Relaxed structures from a DFT study of interstitial Cr in YAl3N4 (Cm)

They can include metastable forms and reference structures, such as a clean host or a free molecule. Learned potentials proposed many of the starting structures, and made any amorphous part.

A periodic cell (Al27CrN36Y9, charge +2, net moment 2 μB), relaxed in HSE06 with forces of up to 0.11 eV/Å left:
73
Lattice="0 -9.8123 0 9.1326 0 5.0285 -8.6343 -4.9061 5.0669" pbc="T T T"
Y 0.003 -9.788 0.019
Y 0.002 -3.327 0.018
N 0.147 -1.651 1.319
N 0.196 -8.138 1.403
N 0.197 -4.974 1.404
N 2.73 -6.554 1.516
Al 2.022 -8.375 2.048
Al 2.023 -4.735 2.047
Al 1.852 -1.649 2.073
Al -1.411 -8.261 2.434
Al -1.41 -4.856 2.434
Al -1.343 -1.653 2.439
Cr 0.642 -6.556 2.553
N -1.227 -9.838 3.432
N 4.677 -8.211 3.407
N -1.133 -6.559 3.43
N 4.677 -4.904 3.407
N -1.226 -3.279 3.432
N 4.731 -1.652 3.457
N 1.268 -8.131 3.942
N -4.623 -6.553 3.936
N 1.267 -4.978 3.941
N 1.286 -1.647 3.939
N -4.643 -9.83 3.975
N -4.643 -3.276 3.975
Al -5.544 -11.46 4.444
Al -5.509 -8.181 4.447
Al 6.297 -8.193 4.44
Al -5.509 -4.927 4.447
Al 6.298 -4.914 4.44
Al 0.38 -9.83 4.459
Al 0.381 -3.279 4.46
Al 6.329 -1.648 4.489
Al 0.432 -6.555 4.809
Y 3.214 -8.197 5.043
Y -2.694 -6.557 5.012
Y 3.214 -4.914 5.043
Y 3.213 -1.65 5.041
Y -2.716 -9.819 5.057
Y -2.716 -3.292 5.057
N -2.596 -11.462 6.386
N 3.345 -9.825 6.382
N -2.544 -8.165 6.379
N 3.329 -6.556 6.377
N -2.545 -4.948 6.378
N 3.345 -3.287 6.381
N 0.092 -9.82 6.496
N 6.014 -8.193 6.492
N -5.755 -8.116 6.494
N -5.755 -4.993 6.494
N 6.014 -4.917 6.492
N 0.092 -3.289 6.497
N 6.021 -1.649 6.509
N 0.104 -6.554 6.645
Al -0.881 -11.46 7.11
Al 5.043 -9.842 7.129
Al 5.043 -6.555 7.107
Al 5.043 -3.268 7.129
Al -0.872 -8.209 7.177
Al -0.873 -4.9 7.177
Al -4.04 -11.464 7.529
Al 1.866 -9.822 7.485
Al -3.988 -8.154 7.518
Al -3.988 -4.961 7.518
Al 1.867 -3.294 7.485
Al 1.905 -6.558 7.56
N 1.984 -11.464 8.459
N 1.987 -8.202 8.509
N 1.988 -4.913 8.509
N -1.474 -11.459 8.982
N -1.425 -8.201 9.033
N -1.425 -4.905 9.034
Y 0.467 -11.461 9.995

A periodic cell (Al27CrN36Y9, charge +1, net moment 1 μB), relaxed in HSE06 with forces of up to 0.12 eV/Å left:
73
Lattice="0 -9.8123 0 9.1326 0 5.0285 -8.6343 -4.9061 5.0669" pbc="T T T"
Y -0.004 -9.797 0.012
Y -0.005 -3.314 0.011
N 0.152 -1.65 1.323
N 0.196 -8.153 1.372
N 0.196 -4.958 1.372
Al 1.996 -8.337 2.027
Al 1.996 -4.772 2.026
Al 1.851 -1.648 2.08
Al -1.335 -1.652 2.44
Al -1.366 -8.233 2.452
Cr 0.654 -6.555 2.533
Al -1.366 -4.883 2.452
N -1.218 -9.839 3.43
N 4.68 -8.203 3.412
N 4.68 -4.913 3.412
N -1.217 -3.276 3.429
N -1.16 -6.557 3.474
N 4.722 -1.652 3.456
N -4.639 -6.553 3.938
N -4.634 -9.823 3.967
N 1.246 -8.149 3.976
N 1.246 -4.959 3.976
N -4.633 -3.284 3.967
N 7.196 -3.295 3.963
N 1.287 -1.647 3.951
N 7.196 -0.001 3.964
Al -5.532 -11.46 4.455
Al 0.383 -9.825 4.47
Al -5.515 -8.185 4.452
Al 6.3 -8.188 4.451
Al -5.515 -4.923 4.452
Al 6.299 -4.92 4.45
Al 0.383 -3.283 4.469
Al 6.325 -1.648 4.484
Al 0.391 -6.554 4.787
Y -2.708 -9.821 5.048
Y 3.197 -8.19 5.033
Y -2.718 -6.558 5.025
Y 3.198 -4.922 5.033
Y -2.707 -3.293 5.048
Y 3.212 -1.649 5.047
N -2.587 -11.463 6.376
N 3.354 -9.816 6.376
N -2.553 -8.176 6.386
N 3.334 -6.556 6.376
N -2.553 -4.938 6.386
N 3.353 -3.295 6.376
N -5.851 -11.461 6.523
N 0.091 -9.825 6.514
N 6.027 -8.187 6.501
N -5.76 -8.128 6.504
N -5.761 -4.981 6.505
N 6.027 -4.922 6.501
N 0.092 -3.285 6.514
N 6.021 -1.649 6.503
N 0.098 -6.555 6.649
Al -0.882 -11.461 7.117
Al 5.054 -9.83 7.125
Al 5.049 -6.554 7.109
Al 5.054 -3.279 7.125
Al -0.877 -8.208 7.177
Al -0.877 -4.902 7.178
Al -4.04 -11.464 7.511
Al 1.875 -9.824 7.487
Al -3.999 -8.165 7.522
Al -4 -4.951 7.522
Al 1.875 -3.292 7.487
Al 1.903 -6.558 7.553
N 2.004 -11.464 8.45
N 1.99 -8.202 8.502
N 1.99 -4.913 8.503
N -1.479 -11.46 8.98
Y 0.473 -11.462 9.989

A periodic cell (Al27CrN36Y9, net moment 4 μB), relaxed in HSE06 with forces of up to 0.22 eV/Å left:
73
Lattice="0 -9.8123 0 9.1326 0 5.0285 -8.6343 -4.9061 5.0669" pbc="T T T"
Y 0.045 -6.545 0.069
N -0.076 -8.269 1.329
N -0.121 -4.808 1.317
N 0.086 -1.65 1.432
Al 1.653 -8.209 2.031
Cr 3.656 -6.101 2.142
Al 1.543 -4.79 2.076
Al 1.802 -1.624 2.143
Al -1.4 -11.45 2.541
Al -1.437 -8.21 2.543
Al -1.47 -4.877 2.544
N 4.947 -8.248 3.513
N -1.265 -6.544 3.467
N 4.885 -4.997 3.458
N 4.694 -1.671 3.458
N -1.32 -9.818 3.561
N -1.37 -3.263 3.576
N -4.749 -13.075 3.933
N -4.735 -9.824 3.947
N 1.239 -8.157 3.905
N 1.171 -4.883 3.937
N 1.223 -11.445 4.005
N -4.656 -6.547 3.993
N 7.197 -3.278 3.973
N 7.128 -6.583 4.236
Al -5.644 -11.449 4.392
Al 0.35 -9.773 4.478
Al -5.552 -8.175 4.499
Al 0.345 -6.538 4.463
Al -5.544 -4.918 4.489
Al 0.305 -3.283 4.508
Al 6.309 -1.662 4.505
Al 6.422 -8.335 4.75
Al 6.383 -4.852 4.702
Y 3.24 -8.152 4.896
Y 3.181 -4.906 4.931
Y 3.17 -11.434 5.063
Y -2.727 -6.559 5.075
Y -8.595 -4.978 5.076
Y -2.877 -12.988 5.216
Y -2.82 -9.947 5.194
N -6.469 -11.472 6.151
N 3.394 -9.739 6.307
N 3.318 -6.537 6.303
N 3.396 -3.31 6.307
N -2.57 -8.222 6.396
N -2.559 -4.906 6.403
N -1.929 -11.48 6.454
N 0.273 -9.675 6.463
N 0.08 -6.557 6.515
N 0.283 -3.42 6.483
N 5.997 -1.639 6.532
N -5.861 -14.7 6.565
N -5.892 -8.172 6.562
N 5.973 -8.205 6.631
N 5.953 -4.897 6.604
Al -0.209 -11.454 7.005
Al -0.854 -8.195 7.133
Al -0.84 -4.923 7.145
Al 5.031 -9.814 7.161
Al 4.988 -6.548 7.151
Al 5.035 -3.269 7.154
Al 1.951 -9.7 7.439
Al 1.959 -3.378 7.45
Al -4.005 -8.207 7.55
Al 1.866 -6.551 7.455
Al -3.999 -4.927 7.561
Al -2.8 -11.571 8.008
N 1.763 -11.444 8.24
N 2 -8.142 8.491
N 2.012 -4.951 8.481
N -1.376 -4.987 9.061
Y 0.483 -8.109 10.077

A periodic cell (Al27CrN36Y9, charge -1, net moment 3 μB), relaxed in HSE06 with forces of up to 0.12 eV/Å left:
73
Lattice="0 -9.8123 0 9.1326 0 5.0285 -8.6343 -4.9061 5.0669" pbc="T T T"
Y 0.161 -6.505 0.097
N -0.03 -8.212 1.363
N -0.024 -4.8 1.385
N 0.078 -1.604 1.441
Al 1.731 -8.145 2.075
Cr 3.596 -5.979 2.123
Al 1.805 -1.567 2.14
Al 1.6 -4.649 2.256
Al -1.423 -11.432 2.524
Al -1.402 -8.194 2.558
Al -1.417 -4.874 2.567
N -1.29 -6.54 3.498
N 4.938 -4.999 3.475
N 4.723 -1.709 3.462
N -1.327 -9.821 3.554
N 5.019 -8.359 3.595
N -1.378 -3.224 3.565
N -4.698 -9.821 3.929
N -4.655 -6.538 3.942
N -4.696 -3.28 3.876
N 1.229 -11.441 4.021
N 1.163 -8.185 3.959
N 7.241 -6.602 4.057
N 1.018 -4.832 4.082
Al -5.644 -11.471 4.269
Al -5.533 -4.908 4.441
Al 0.326 -9.799 4.513
Al -5.561 -8.164 4.466
Al 0.314 -6.539 4.517
Al 6.342 -1.685 4.508
Al 0.256 -3.226 4.584
Al 6.496 -8.382 4.742
Al 6.425 -4.85 4.651
Y 3.215 -8.127 4.83
Y 3.128 -4.958 4.837
Y 3.192 -11.439 5.056
Y -8.579 -8.098 5.095
Y -2.764 -6.579 5.082
Y -8.531 -4.929 5.1
Y -2.876 -13.064 5.171
Y -2.817 -9.91 5.171
N -6.31 -11.61 6.013
N 3.367 -9.729 6.294
N 3.333 -6.551 6.283
N 3.368 -3.35 6.27
N -2.2 -11.51 6.449
N -2.57 -8.22 6.416
N -2.548 -4.941 6.417
N 0.161 -9.753 6.515
N -5.916 -8.036 6.469
N 0.08 -6.573 6.546
N 5.979 -1.642 6.5
N -5.834 -14.684 6.588
N 6.021 -8.199 6.607
N 6.018 -4.914 6.561
N 0.168 -3.349 6.564
Al 5.018 -9.793 7.126
Al 5.009 -6.545 7.106
Al 5.032 -3.305 7.09
Al -0.491 -11.462 7.161
Al -0.859 -8.197 7.165
Al -0.836 -4.945 7.17
Al 1.899 -9.737 7.408
Al 1.885 -6.56 7.438
Al 1.914 -3.354 7.415
Al -4.046 -8.242 7.539
Al -3.98 -4.963 7.58
Al -2.957 -11.623 8.074
N 1.855 -11.449 8.251
N 1.99 -8.166 8.459
N 2.016 -4.942 8.452
N -1.371 -8.19 9.064
N -1.305 -5.034 9.08

A periodic cell (Al27CrN36Y9, charge -4), relaxed in HSE06 with forces of up to 0.14 eV/Å left:
73
Lattice="0 -9.8123 0 9.1326 0 5.0285 -8.6343 -4.9061 5.0669" pbc="T T T"
N -0.03 -8.387 1.421
N 0.061 -5.017 1.431
N -0.087 -1.885 1.422
N 2.817 -3.354 1.562
Cr 3.416 -7.268 1.905
Al 1.673 -1.835 2.064
Al 1.837 -5.068 2.164
Al 1.631 -8.725 2.293
Al -1.402 -8.262 2.616
Al -1.381 -4.931 2.562
Al -1.505 -1.731 2.55
N 4.8 -1.506 3.401
N -1.317 -6.579 3.529
N -1.447 -9.931 3.601
N 5.057 -4.683 3.57
N -1.387 -3.335 3.577
N 5.015 -7.964 3.651
N -4.711 -9.764 3.777
N -4.702 -3.309 3.801
N -4.63 -6.531 3.907
N 1.138 -4.91 4.036
N 1.164 -1.674 3.978
N 0.93 -8.324 4.105
Al -5.554 -11.442 4.156
Al -5.514 -8.142 4.388
Al -5.624 -4.932 4.41
Al 0.302 -6.582 4.519
Al 0.273 -3.308 4.543
Al 6.391 -1.561 4.474
Al 0.185 -9.912 4.635
Y 3.09 -8.11 4.746
Al 6.525 -8.145 4.669
Al 6.534 -4.767 4.655
Y 3.246 -4.98 4.785
Y 3.193 -1.589 4.903
Y -8.521 -8.333 5.089
Y -2.773 -6.438 5.131
Y -8.499 -5.117 5.133
Y -8.362 -11.607 5.205
Y -2.978 -9.876 5.214
Y -2.892 -12.967 5.286
N -6.171 -11.228 5.891
N -6.405 -5.303 6.103
N 3.382 -9.731 6.197
N 3.38 -3.299 6.167
N 3.364 -6.533 6.261
N -2.05 -11.34 6.44
N -2.528 -8.143 6.377
N 0.111 -6.536 6.537
N 6.061 -4.902 6.543
N -2.416 -4.836 6.47
N 0.212 -3.293 6.523
N 5.964 -1.63 6.468
N 0.224 -9.725 6.602
N 6.069 -8.163 6.583
Al 5.047 -9.76 7.019
Al 5.025 -3.305 7.036
Al 5.043 -6.548 7.076
Al -0.811 -8.15 7.151
Al -0.743 -4.861 7.202
Al -0.451 -11.41 7.258
Al 1.944 -3.32 7.336
Al 1.972 -9.726 7.392
Al 1.895 -6.521 7.392
Al -3.93 -14.395 7.586
Al -3.95 -8.084 7.571
Al -3.174 -11.269 7.881
N 1.906 -11.441 8.231
N 1.951 -4.895 8.339
N 2.032 -8.121 8.438
N -1.319 -14.67 9.082
N -1.262 -11.346 9.12
N -1.267 -8.055 9.052

A periodic cell (Al27CrN36Y9, charge -4, net moment 2 μB), relaxed in HSE06 with forces of up to 0.18 eV/Å left:
73
Lattice="0 -9.8123 0 9.1326 0 5.0285 -8.6343 -4.9061 5.0669" pbc="T T T"
Y 0.23 -6.673 0.14
N -0.027 -8.362 1.423
N -0.034 -4.969 1.416
N -0.081 -1.85 1.415
N 2.794 -3.331 1.572
Cr 3.527 -7.094 2.022
Al 1.746 -5.015 2.129
Al 1.673 -1.792 2.078
Al 1.664 -8.694 2.264
Al 4.705 -9.601 2.599
Al -1.41 -8.246 2.608
Al -1.435 -4.915 2.577
Al -1.497 -1.719 2.553
N 4.849 -1.609 3.429
N -1.343 -6.569 3.535
N 5.061 -4.778 3.53
N -1.437 -9.909 3.58
N 5.028 -7.95 3.563
N -1.422 -3.32 3.597
N -4.714 -9.765 3.795
N -4.754 -3.298 3.801
N -4.635 -6.537 3.907
N 7.297 -9.786 4.023
N 1.114 -4.91 4.007
N 1.131 -1.683 3.985
N 0.955 -8.288 4.08
Al -5.583 -11.426 4.235
Al -5.513 -8.151 4.381
Al -5.627 -4.939 4.401
Al 0.288 -6.572 4.516
Al 0.253 -3.312 4.547
Al 6.406 -1.602 4.505
Al 0.199 -9.889 4.602
Al 6.503 -8.186 4.677
Y 3.104 -8.134 4.725
Al 6.519 -4.755 4.693
Y 3.232 -4.972 4.771
Y 3.179 -11.363 4.863
Y -8.511 -8.298 5.084
Y -8.5 -5.085 5.129
Y -2.949 -9.932 5.202
Y -2.79 -6.46 5.156
Y -2.936 -12.98 5.281
N -6.306 -11.215 5.917
N -6.395 -5.249 6.11
N 3.383 -3.282 6.139
N 3.393 -9.726 6.206
N 3.356 -6.531 6.24
N -1.939 -11.395 6.404
N -2.523 -8.186 6.372
N 0.097 -6.544 6.538
N -2.439 -4.848 6.494
N 0.253 -3.341 6.515
N 5.973 -1.631 6.483
N 0.251 -9.705 6.57
N 6.051 -8.163 6.568
N 6.02 -4.893 6.555
Al 5.042 -9.769 7.038
Al 4.999 -3.28 7.046
Al -0.81 -8.166 7.145
Al 5.019 -6.546 7.077
Al -0.312 -11.432 7.216
Al -0.75 -4.871 7.199
Al 1.977 -3.335 7.335
Al 1.984 -9.712 7.388
Al 1.893 -6.522 7.377
Al -3.933 -8.143 7.573
Al -2.861 -11.298 7.951
N 1.854 -11.438 8.207
N 1.951 -4.91 8.337
N 2.036 -8.114 8.43
N -1.289 -11.361 9.106
N -1.268 -8.091 9.06

A periodic cell (Al27CrN36Y9, charge +6), relaxed in HSE06 with forces of up to 0.15 eV/Å left:
73
Lattice="0 -9.8123 0 9.1326 0 5.0285 -8.6343 -4.9061 5.0669" pbc="T T T"
Y 0.121 -3.267 0.138
N -0.616 -8.488 0.993
N 0.109 -4.969 1.349
N 2.415 -9.573 1.352
N 0.231 -1.413 1.409
Al 1.79 -4.898 2.116
Al 0.465 -9.468 2.162
Cr 2.688 -8.099 2.198
Al 1.955 -1.781 2.157
Al -1.617 -8.086 2.544
Al -1.343 -4.899 2.508
Al -1.356 -1.647 2.488
N 4.331 -8.116 2.866
N 4.707 -1.659 3.435
N -0.981 -9.701 3.455
N -1.196 -6.561 3.481
N 4.9 -4.881 3.538
N -1.218 -3.235 3.47
N 1.526 -8.218 3.623
N 1.325 -11.396 3.942
N 1.291 -4.897 3.931
N -4.696 -13.067 3.964
N -4.615 -9.816 4.039
N 7.145 -6.586 4.023
N -4.712 -6.465 4.038
N 6.756 -9.737 4.058
N 7.336 -3.145 4.061
Al -5.553 -11.438 4.303
Al -5.635 -4.841 4.348
Al 0.452 -6.527 4.392
Al 0.419 -3.238 4.42
Al -5.517 -8.162 4.491
Al 6.218 -1.716 4.635
Al 0.499 -9.871 4.701
Al 6.435 -4.793 4.671
Y 3.245 -4.872 4.989
Y -2.787 -13.033 5.085
Y -8.454 -11.567 5.149
Y 3.224 -11.425 5.066
Y -2.614 -9.807 5.077
Y 3.642 -8.165 5.081
Al 6.852 -8.184 5.069
Y -2.755 -6.529 5.088
N 3.366 -6.518 6.32
N -2.348 -4.874 6.331
N 3.44 -3.264 6.349
N -6.151 -11.583 6.356
N -2.277 -11.427 6.385
N 3.337 -9.761 6.383
N -2.517 -8.181 6.418
N 0.204 -6.574 6.428
N 0.277 -3.229 6.408
N 6.033 -11.416 6.612
N 0.183 -9.742 6.552
N -5.819 -8.235 6.55
N 6.056 -4.881 6.602
N 5.819 -8.115 6.677
Al -0.586 -4.867 6.696
Al -0.594 -11.458 7.121
Al 4.989 -9.832 7.22
Al -0.825 -8.126 7.191
Al 4.979 -6.421 7.221
Al 5.082 -3.268 7.166
Al 1.929 -6.574 7.425
Al 1.956 -3.247 7.424
Al 1.891 -9.726 7.516
Al -3.967 -8.217 7.547
Al -3.146 -11.398 7.938
Al -3.262 -4.919 7.877
N 1.931 -11.413 8.398
N 1.924 -4.877 8.374
N 1.986 -8.125 8.532
Y 0.228 -5.241 9.631

A periodic cell (Al27CrN36Y9, charge -3, net moment 3 μB), relaxed in HSE06:
73
Lattice="0 -9.8123 0 9.1326 0 5.0285 -8.6343 -4.9061 5.0669" pbc="T T T"
Y 0.213 -6.653 0.14
N -0.015 -8.363 1.403
N -0.042 -4.939 1.401
N -0.054 -1.815 1.408
N 2.795 -3.329 1.543
Cr 3.582 -7.041 2.074
Al 1.724 -4.976 2.117
Al 1.705 -1.773 2.062
Al 1.688 -8.674 2.211
Al -1.405 -8.243 2.583
Al -1.439 -4.911 2.566
Al -1.472 -1.705 2.553
Al 4.706 -9.685 2.738
N 5.035 -7.943 3.535
N -1.327 -6.568 3.51
N 5.056 -4.799 3.525
N 4.844 -1.661 3.483
N -1.412 -9.891 3.574
N -1.41 -3.316 3.601
N -4.728 -9.778 3.814
N -4.627 -6.552 3.903
N -4.751 -3.317 3.851
N 7.272 -9.798 4.012
N 1.016 -8.268 4.029
N 7.344 -6.454 4.048
N 1.132 -4.906 3.991
N 1.144 -1.678 3.968
Al -5.589 -11.435 4.278
Al -5.519 -8.155 4.391
Al -5.632 -4.968 4.352
Al 0.301 -6.568 4.488
Al 0.269 -3.309 4.533
Al 6.406 -1.626 4.541
Al 0.231 -9.869 4.575
Al 6.503 -8.184 4.676
Y 3.131 -8.146 4.748
Al 6.516 -4.752 4.702
Y 3.239 -4.969 4.79
Y 3.164 -11.384 4.903
Y -8.518 -8.275 5.074
Y -2.778 -6.473 5.127
Y -8.502 -5.072 5.104
Y -2.914 -12.957 5.244
Y -2.931 -9.908 5.187
N -6.33 -11.258 5.98
N -6.312 -5.212 6.106
N 3.401 -9.73 6.221
N 3.345 -6.538 6.245
N 3.377 -3.296 6.178
N -1.938 -11.384 6.399
N -2.537 -8.175 6.374
N 0.263 -9.693 6.544
N 0.048 -6.529 6.511
N -2.594 -4.841 6.499
N 0.215 -3.358 6.504
N 5.983 -1.643 6.512
N 6.047 -8.168 6.559
N 6.011 -4.895 6.56
Al 5.045 -9.781 7.055
Al -0.822 -8.168 7.138
Al 5.014 -6.555 7.076
Al 4.995 -3.288 7.076
Al -0.3 -11.423 7.195
Al -0.838 -4.872 7.182
Al 1.945 -3.347 7.338
Al 1.988 -9.712 7.396
Al 1.864 -6.529 7.361
Al -3.936 -8.16 7.574
Al -2.814 -11.29 7.961
N 1.835 -11.445 8.217
N 1.942 -4.926 8.324
N 2.028 -8.111 8.426
N -1.275 -8.097 9.058

A periodic cell (Al27CrN36Y9, charge -1, net moment 5 μB), relaxed in HSE06 with forces of up to 0.17 eV/Å left:
73
Lattice="0 -9.8123 0 9.1326 0 5.0285 -8.6343 -4.9061 5.0669" pbc="T T T"
Y 0.023 -3.234 0.02
Y 0.115 -6.546 0.097
N -0.08 -8.28 1.336
N -0.063 -4.831 1.377
N 0.078 -1.652 1.436
Al 1.66 -8.21 2.045
Cr 3.643 -6.017 2.045
Al 1.565 -4.795 2.234
Al 1.792 -1.618 2.158
Al -1.415 -11.445 2.542
Al -1.437 -8.209 2.546
Al -1.449 -4.876 2.564
N 4.912 -5.003 3.435
N 4.98 -8.267 3.528
N -1.283 -6.554 3.483
N 4.704 -1.681 3.467
N -1.331 -9.818 3.553
N -1.405 -3.244 3.577
N -4.73 -9.801 3.916
N 1.203 -8.166 3.924
N -4.746 -3.292 3.878
N 1.203 -11.44 4.026
N -4.647 -6.541 3.97
N 7.234 -3.275 3.99
N 7.223 -6.583 4.077
N 1.044 -4.837 4.063
Al -5.614 -11.468 4.369
Al 0.326 -9.781 4.516
Al -5.546 -8.165 4.486
Al 0.319 -6.538 4.507
Al -5.54 -4.92 4.467
Al 6.321 -1.67 4.509
Al 6.401 -4.861 4.643
Al 0.238 -3.238 4.594
Al 6.458 -8.332 4.712
Y 3.233 -8.114 4.855
Y 3.141 -4.941 4.856
Y 3.164 -11.433 5.062
Y -2.74 -6.56 5.087
Y -8.584 -4.984 5.076
Y -2.92 -12.98 5.213
Y -2.825 -9.949 5.191
N -6.443 -11.589 6.088
N 3.384 -9.714 6.279
N 3.318 -6.528 6.29
N 3.39 -3.336 6.267
N -1.923 -11.493 6.403
N -2.566 -8.218 6.407
N -2.559 -4.905 6.408
N 0.251 -9.683 6.51
N 0.071 -6.56 6.536
N 5.987 -1.635 6.515
N -5.854 -14.709 6.593
N 5.989 -8.187 6.595
N -5.89 -8.129 6.556
N 5.992 -4.913 6.561
N 0.257 -3.394 6.57
Al 5.023 -9.794 7.133
Al 4.996 -6.539 7.123
Al 5.035 -3.292 7.11
Al -0.283 -11.449 7.166
Al -0.851 -8.194 7.155
Al -0.84 -4.915 7.157
Al 1.952 -9.7 7.436
Al 1.868 -6.548 7.448
Al 1.97 -3.37 7.448
Al -4.021 -8.21 7.538
Al -3.995 -4.935 7.568
Al -2.85 -11.586 7.939
N 1.818 -11.433 8.248
N 2.002 -8.135 8.491
N 2.017 -4.954 8.479
N -1.361 -5.003 9.063

A periodic cell (Al27CrN36Y9, charge +6), relaxed in HSE06 with forces of up to 0.14 eV/Å left:
73
Lattice="0 -9.8123 0 9.1326 0 5.0285 -8.6343 -4.9061 5.0669" pbc="T T T"
N -0.132 -1.638 1.197
N 0.154 -8.139 1.484
N 0.155 -4.948 1.482
Al 1.938 -8.158 2.009
Al 1.938 -4.927 2.011
Al 1.527 -1.637 1.982
Al -1.379 -11.45 2.528
Al -1.343 -8.2 2.516
Al -3.478 -6.542 2.489
Al -1.342 -4.887 2.516
N 4.985 -8.146 3.393
N -1.815 -6.544 3.42
N 4.987 -4.944 3.392
N 5.016 -1.638 3.438
N -1.199 -9.795 3.498
N -1.197 -3.293 3.498
N -4.966 -6.542 3.74
N 1.264 -1.635 3.846
N -4.61 -9.829 3.896
N -4.611 -3.257 3.897
N 1.465 -8.037 4.024
N 1.465 -5.044 4.022
Al -5.654 -8.364 4.309
Al -5.655 -4.721 4.309
Al -5.465 -11.449 4.402
Al 0.392 -9.871 4.494
Al 0.394 -3.216 4.493
Al 6.524 -8.035 4.553
Al 6.524 -5.052 4.553
Al 6.577 -1.637 4.706
Y 3.275 -1.637 4.817
Cr 1.225 -6.542 4.892
Y -8.533 -14.627 5.088
Y -8.441 -11.45 5.133
Y -2.725 -9.726 5.067
Y -8.534 -8.272 5.087
Y 3.62 -8.21 5.083
Y 3.619 -4.874 5.079
Y -2.724 -3.36 5.065
Al -1.671 -6.544 5.248
N 2.562 -6.54 5.947
Y -4.404 -6.543 6.145
N -6.102 -8.125 6.246
N 0.007 -6.542 6.166
N -6.106 -4.963 6.244
N -2.461 -11.451 6.306
N 3.405 -9.896 6.262
N -2.339 -7.943 6.262
N -2.339 -5.144 6.262
N 3.406 -3.191 6.264
N 0.191 -9.861 6.428
N 5.968 -8.176 6.444
N 5.969 -4.909 6.444
N 0.192 -3.226 6.428
N -5.733 -11.449 6.482
N 6.071 -1.637 6.552
Al -0.785 -11.45 7.095
Al 5.077 -9.88 7.102
Al -0.54 -8.25 7.079
Al -0.539 -4.836 7.08
Al 5.077 -3.207 7.103
Al -3.907 -11.451 7.438
Al 1.921 -9.903 7.364
Al 1.921 -3.186 7.365
Al 2.425 -6.543 7.788
Al -2.992 -8.222 7.955
Al -2.992 -4.866 7.955
N 1.899 -8.239 8.301
N 1.896 -4.849 8.301
N 2.05 -11.45 8.44
N -1.359 -8.219 8.936
N -1.359 -4.867 8.937
N -1.185 -11.45 9.02

A periodic cell (Al27CrN36Y9, charge +4), relaxed in HSE06 with forces of up to 0.13 eV/Å left:
73
Lattice="0 -9.8123 0 9.1326 0 5.0285 -8.6343 -4.9061 5.0669" pbc="T T T"
N -0.14 -1.635 1.227
N 0.137 -8.135 1.421
N 0.148 -4.947 1.439
Al 1.914 -8.193 1.985
Al 1.928 -4.885 1.998
Al 1.54 -1.633 1.994
Al -1.3 -8.205 2.534
Al -1.301 -4.886 2.537
Al -1.386 -11.45 2.553
Al -3.427 -6.547 2.551
N 5.023 -8.13 3.41
N 5.017 -4.947 3.411
N -1.202 -9.805 3.514
N -1.687 -6.545 3.483
N -1.198 -3.286 3.515
N 5.04 -1.633 3.492
N -4.638 -9.794 3.896
N 1.426 -8.171 3.922
N -4.754 -6.542 3.896
N 1.46 -4.907 3.941
N -4.633 -3.288 3.901
N 1.282 -1.633 3.861
Al -5.644 -8.233 4.214
Al -5.642 -4.851 4.209
Al -5.463 -11.448 4.399
Al 0.419 -9.845 4.474
Al 0.426 -3.241 4.475
Al 6.521 -8.026 4.614
Cr 1.149 -6.537 4.637
Al 6.526 -5.052 4.606
Al 6.593 -1.633 4.752
Y 3.284 -1.653 4.856
Y 3.482 -8.244 4.96
Y 3.531 -4.89 5.017
Y -8.504 -14.645 5.089
Y -8.443 -11.441 5.1
Y -2.743 -9.695 5.064
Y -8.507 -8.256 5.097
Y -2.738 -3.382 5.067
Al -1.567 -6.541 5.352
N 2.586 -6.568 5.825
N -6.126 -8.094 6.217
Y -4.381 -6.539 6.163
N -6.13 -4.984 6.213
N -2.473 -11.444 6.283
N 3.416 -9.885 6.272
N -2.327 -7.954 6.303
N -2.326 -5.127 6.302
N 3.42 -3.218 6.283
N 0.196 -9.863 6.436
N 0.078 -6.541 6.4
N 0.194 -3.219 6.437
N -5.732 -11.448 6.493
N 6.049 -8.173 6.514
N 6.041 -4.915 6.508
N 6.062 -1.636 6.584
Al -0.792 -11.446 7.083
Al 5.078 -9.84 7.106
Al -0.54 -8.258 7.119
Al -0.541 -4.826 7.118
Al 5.083 -3.239 7.113
Al 1.933 -9.891 7.369
Al 1.796 -6.551 7.417
Al 1.93 -3.204 7.368
Al -3.892 -11.446 7.452
Al -2.977 -8.219 7.995
Al -2.974 -4.86 7.996
N 1.87 -8.209 8.276
N 1.874 -4.891 8.266
N 2.061 -11.455 8.426
N -1.356 -14.67 8.988
N -1.197 -11.446 9.022
N -1.356 -8.224 8.988
